| Formula | Case | Theory | Remark | Quadrupole coupling C_Q of ¹⁷O [MHz] | Field-gradient asymmetry η |
|---|---|---|---|---|---|
| amorphous InGaZnO4 of low density (5.53 g/cm³) | O atom (bonded to 1 In, 1 Ga and 1 Zn; to 1 In, 1 Ga and 2 Zn without the defect; 2.83 Å from the defect) at an O vacancy holding one H (charge +1; as H on metal; the missing O was bonded to 1 In and 2 Zn; nearest metals Zn at 1.5 Å, Zn at 1.6 Å, In at 2.5 Å, Ga at 2.9 Å and Zn at 3.4 Å) | r2SCAN meta-GGA | such values missed their lab check; a learned potential made the glass; the sign means little, as η is near 1 | 3.26 | 0.96 |